| Compound | Symmetry | Method | Result |
|---|---|---|---|
| NbMn$_{2}$Pd$_{9}$ | P4/mmm | r2SCAN meta-GGA | plasma energy ħω_p 3.56 eV; root mean square (RMS) electron velocity on the Fermi surface 3.65 ×10⁵ m/s; ρ$_{0λ}$ product 16.3 ×10⁻¹⁶ Ω m²; lowest plasma frequency ω$_{p}$ 2.04 eV; maximum plasma frequency 4.11 eV; resistivity × MFP along the best axis 13.0 ×10⁻¹⁶ Ω m² |
| Hf$_{6}$Al$_{7}$ | R$\bar{3}$m | r2SCAN meta-GGA | plasma energy ħω_p 2.32 eV; root mean square (RMS) electron velocity on the Fermi surface 3.14 ×10⁵ m/s; ρ$_{0λ}$ product 30.6 ×10⁻¹⁶ Ω m²; lowest plasma frequency ω$_{p}$ 2.21 eV; maximum plasma frequency 2.54 eV; resistivity × MFP along the best axis 26.9 ×10⁻¹⁶ Ω m² |
| La$_{2}$Ir$_{5}$Cu$_{5}$ | Pmmm | r2SCAN meta-GGA | plasma energy ħω_p 3.47 eV; root mean square (RMS) electron velocity on the Fermi surface 3.72 ×10⁵ m/s; ρ$_{0λ}$ product 17.1 ×10⁻¹⁶ Ω m²; lowest plasma frequency ω$_{p}$ 2.41 eV; maximum plasma frequency 4.18 eV; resistivity × MFP along the best axis 13.7 ×10⁻¹⁶ Ω m² |
| ScMgPt$_{2}$ | Fm$\bar{3}$m | r2SCAN meta-GGA | plasma energy ħω_p 7.65 eV; root mean square (RMS) electron velocity on the Fermi surface 9.02 ×10⁵ m/s; ρ$_{0λ}$ product 7.89 ×10⁻¹⁶ Ω m² |
| Hf$_{3}$Si | I4/mmm | r2SCAN meta-GGA | plasma energy ħω_p 4.08 eV; root mean square (RMS) electron velocity on the Fermi surface 4.90 ×10⁵ m/s; ρ$_{0λ}$ product 15.4 ×10⁻¹⁶ Ω m²; lowest plasma frequency ω$_{p}$ 3.45 eV; maximum plasma frequency 4.36 eV; resistivity × MFP along the best axis 14.0 ×10⁻¹⁶ Ω m² |
| LaNi10Si2 | Immm | r2SCAN meta-GGA | plasma energy ħω_p 2.59 eV; root mean square (RMS) electron velocity on the Fermi surface 2.08 ×10⁵ m/s; ρ$_{0λ}$ product 17.2 ×10⁻¹⁶ Ω m²; lowest plasma frequency ω$_{p}$ 2.28 eV; maximum plasma frequency 2.77 eV; resistivity × MFP along the best axis 14.7 ×10⁻¹⁶ Ω m² |
| NbNi$_{4}$Ge$_{2}$ | P4$_{2}$/mnm | r2SCAN meta-GGA | plasma energy ħω_p 2.68 eV; root mean square (RMS) electron velocity on the Fermi surface 2.17 ×10⁵ m/s; ρ$_{0λ}$ product 15.9 ×10⁻¹⁶ Ω m²; lowest plasma frequency ω$_{p}$ 2.44 eV; maximum plasma frequency 3.11 eV; resistivity × MFP along the best axis 11.5 ×10⁻¹⁶ Ω m² |
| MnPd$_{8}$Te$_{2}$ | C2/m | r2SCAN meta-GGA | plasma energy ħω_p 3.22 eV; root mean square (RMS) electron velocity on the Fermi surface 4.20 ×10⁵ m/s; ρ$_{0λ}$ product 21.9 ×10⁻¹⁶ Ω m²; lowest plasma frequency ω$_{p}$ 2.51 eV; maximum plasma frequency 3.72 eV; resistivity × MFP along the best axis 17.9 ×10⁻¹⁶ Ω m² |